Calculated properties

Task: estimate the r²SCAN+SOC result for the PtIr3 (110) surface (P4/mmm) (7.7 Å film).
Answer: work function 5.62 eV

Q: What does r2SCAN give for the (110) surface of Sc6S5 (C2/m) (5.2 Å film)?
A: The work function is 2.89 eV.